r2SCAN+rVV10 run on rhombohedral PbSnSSe [R3m], (11-20) face, 8.4 Å film (remark: doubtful: the cells may differ in a second way, such as a distortion that only some of them made, so their differences needn't come from the stated change) finished: computed bandgap energy = 1.01 eV
DFT-PBEsol run on tetragonal AgBiF4 [I4_1md] finished: computed bandgap energy = 2.91 eV
DFT-r2SCAN run on monoclinic Hf8Ni6CuAu [Cm] finished: computed bandgap energy = 0.00 eV
DFT (LDA) run on monoclinic Sc4FeGa [C2/c], (010) face, 11.5 Å film finished: computed bandgap energy = 0.00 eV
vdW-DF3-opt2 run on orthorhombic CaGeO3 perovskite finished: computed bandgap energy = 2.22 eV
DFT-PBEsol run on monoclinic Y2Pt6Si [C2/m], (110) face, 9.5 Å film finished: computed bandgap energy = 0.00 eV
vdW-DF-cx run on rhombohedral Ir4Sb4SeS3 [R3] finished: computed bandgap energy = 1.37 eV
HISS run on Hf6CuTe2, (10-10) film, about 13 Å thick (on the ordered crystal's own axes) finished: computed bandgap energy = 0.00 eV
evGW@r2SCAN run on orthorhombic ordered K1.25Na0.75O [Imm2] finished: computed bandgap energy = 2.81 eV
DFT-HSE06 run on tetragonal Ba4Sr4Ca5 [I4/m], (101) face, 11.0 Å film finished: computed bandgap energy = 0.00 eV
DFT-r2SCAN run on tetragonal ordered Hf1.5Ti0.5Pd [P4mm], (110) face, 9.1 Å film finished: computed bandgap energy = 0.00 eV
DFT-HSE06 run on tetragonal AgAuCu2In8 [I4/mmm] finished: computed bandgap energy = 0.00 eV